Simulation summary

Q: What does PET-OMAD-S (machine-learned potential) give for a neutral Pt(Al) center (5-fold site) in Ba-Pt-Al compound BaPtAl6 in P4/mmm (32-atom simulation cell, with respect to the elemental phases)?
A: The formation energy is -1.9 eV.